Calculated properties

Formula, System, Method, Remark, Thermodynamic transition level ε(+1/-1) relative to the valence band maximum of amorphous Si₃N₄ [eV]
missing O atom with added Cl near the SiO₂/Si₃N₄ interface, "a-Si₃N₄ side of interface 1, d = 0.2 Å", hybrid DFT (HSE06), one site in one model; the defect moves or rebonds away from this site; this method missed its lab check, 2.00